Simulation summary

[r²SCAN+rVV10 on r²SCAN geometries] an extra Rh atom in amorphous sp²-bonded BN, charge +2, Fermi level at mid-gap, mean over cells' lowest sites (remark: not checked against measurements; the glass is a bond-switching model; the glass settled further in some cells): E_sol (ref. bulk Rh) = 3.35 eV, solution energy referenced to the isolated Rh atom = -2.44 eV
[HSE06 on r²SCAN geometries] one Co atom inserted into a silicon-rich a-SiN:H network containing 13% hydrogen, net charge +1, Fermi energy at midgap, cell average over ground-state sites (remark: not checked against measurements; the glass is a bond-switching model; the glass settled further in some cells; this method may prefer other sites): solution energy referenced to the isolated Co atom = -2.11 eV
[PBE0-D3(BJ) on r²SCAN+rVV10 geometries] ZrSiO4 (amorphous), one H2O molecule, min.-energy site, 1 cell, d(center–nearest atom) = 2.39 Å in pristine glass, min. contact d(H···O) = 2.00 Å (remark: not checked against measurements; a learned potential made the glass; bonds of the glass change; for the intact gas, which may also react with the glass): solution energy (relative to the free gas, negative if bound) = -0.95 eV
[RPBE on r²SCAN geometries] TiSi2 (Cmcm), V on Si's site, the lowest of the inequivalent sites (remark: not checked against measurements): solution energy of V relative to bulk V and bulk Si = 0.54 eV
[RPBE on r²SCAN geometries] Ni2Al3 intermetallic (P-3m1), Pt at the Ni position, element-rich limits at μ_i = μ_i(pure element) or where a vacancy formation energy reaches zero, other compounds neglected (remark: not checked against measurements): Pt impurity formation energy in the Ni-rich limit, referenced to bulk Pt = -0.80 eV, Pt impurity formation energy in the Al-rich limit, referenced to bulk Pt = -2.29 eV
[r²SCAN] an extra Sc atom in organosilicate glass (SiCOH) with one methyl group to each Si, charge +2, Fermi level at mid-gap, mean over cells' lowest sites (remark: not checked against measurements; the glass is a bond-switching model): E_sol (ref. bulk Sc) = 1.15 eV, solution energy referenced to the isolated Sc atom = -2.86 eV
[RPBE on r²SCAN geometries] RuTi intermetallic (Pm-3m), Ge at the Ti position, element-rich limits at μ_i = μ_i(pure element) or where a vacancy formation energy reaches zero, other compounds neglected (remark: not checked against measurements): Ge impurity formation energy in the Ru-rich limit, referenced to bulk Ge = -1.01 eV, Ge impurity formation energy in the Ti-rich limit, referenced to bulk Ge = 0.47 eV
[r²SCAN+rVV10 on r²SCAN geometries] Rh atom dissolved interstitially in amorphous Ga2O3, net charge +1, Fermi energy at midgap, cell average over ground-state sites (remark: not checked against measurements; a learned potential made the glass): E_sol (ref. bulk Rh) = 0.61 eV, solution energy referenced to the isolated Rh atom = -5.18 eV
[r²SCAN] vanadium nitride (P-6m2), Si interstitial (remark: not checked against measurements): dissolution energy of Si, referenced to bulk Si = 8.16 eV
[r²SCAN+rVV10] BSG (Si30B8O72, B:Si = 4:15), one HF molecule, min.-energy site, 1 cell, d(center–nearest atom) = 2.59 Å in pristine glass, min. contact d(H···O) = 1.69 Å (remark: not checked against measurements; the glass is a bond-switching model): solution energy (relative to the free gas, negative if bound) = -0.59 eV, zero-point vibrational energy (ZPVE) correction to the solution energy = 0.08 eV
[RPBE on r²SCAN geometries] molybdenum mononitride (Pnma), Re at the Mo position, element-rich limits at μ_i = μ_i(pure element) or where a vacancy formation energy reaches zero, other compounds neglected (remark: not checked against measurements; the perfect host can distort, which makes this less sure): Re impurity formation energy in the Mo-rich limit, referenced to bulk Re = 1.33 eV, Re impurity formation energy in the N-rich limit, referenced to bulk Re = 0.89 eV
[PBEsol on r²SCAN geometries] zirconium disilicide (Cmcm), Li at the Si position, most favorable crystallographically distinct site (remark: not checked against measurements): solution energy of Li relative to bulk Li and bulk Si = 0.51 eV